Calculated properties

HfTi3O8 (P2); DFT-PBEsol; cell volume per atom: 10.6 Å3/atom
MoReS2Se2 (P3m1); DFT (LDA); cell volume per atom: 17.8 Å3/atom